Simulation summary

Hf2Pd2GaBi (P-4m2)
functional: PET-OMat-S+D3(BJ) (machine-learned potential)
average volume per atom: 20.5 Å3/atom

As1 Pa1 Se1 (P4/nmm, #129)
functional: AM05
remark: doubtful
formation enthalpy: -1.14 eV per atom

Ge1 N2 Sc3 (P63/mmc, #194), at 3 GPa
functional: SCAN+rVV10
density of states within about 0.4 eV of the Fermi energy: 0.192 states/eV per atom

ThCr2Si2-type LaCo2Si2
functional: PBEsol+DMFT
largest local d moment surviving at long times in the paramagnet: 0.185 μB
highest instantaneous on-site magnetic moment of the d electrons: 1.393 μB
quasiparticle mass renormalization: 1.271

Hf1 Nb1 O8 Zr2 (I4/mmm, #139)
functional: DFT-r2SCAN
calculated density: 7.501 g/cm3
average nearest-neighbor distance: 2.178 Å
unit-cell parameter a: 5.051 Å
unit-cell edge length c: 10.10 Å
mean Nb-site bond distance (CN = 8): 2.174 Å

Ga6PAs5 (C2)
functional: DFT-HSE06
formation enthalpy: -0.47 eV per atom

As1 B2 In2 Sb3 (P3m1, #156)
functional: r2SCAN+rVV10
density of states within about 0.2 eV of the Fermi energy: 0.164 states/eV per atom

NiCuIn2Bi4 (P3m1), on the lattice of AuCuIn2Bi4
functional: DFT-PBEsol
density of states within about 0.2 eV of the Fermi energy: 0.653 states/eV per atom

antiperovskite Li3SeH, -0.5% biaxial strain in the (111) plane
functional: DFT-r2SCAN
average volume per atom: 11.9 Å3/atom

C5 Nb2 Si2 Ti1 (P3m1, #156)
functional: vdW-DF2
average volume per atom: 13.2 Å3/atom

C4 Hf1 Si2 W1 (P3m1, #156), P3m1 order with 10% unlike pairs
functional: vdW-DF2
calculated electronic band gap: 0.00 eV

Bi1 In1 Sb2 Te6 (C2, #5), C2 order with 54% unlike pairs
functional: DFT (LDA)
calculated electronic band gap: 0.00 eV

Ag2 Cu3 Sn1 (Amm2, #38)
functional: DFT-r2SCAN
maximum first-shell Cu–neighbour separation r_max: 3.018 Å

Co1 Ni2 Pt2 Ru3 (I4mm, #107)
functional: MS0
magnetization M: 0.45 Bohr magnetons per atom

Sn2CdO3 (Pmn21), on the lattice of Sn2MgO3
functional: r2SCAN+D3(BJ)
m_e*: 0.31 m₀

Pt1 Ru7 (P4/mmm, #123)
functional: DFT-r2SCAN
density of states within about 0.2 eV of the Fermi energy: 0.981 states/eV per atom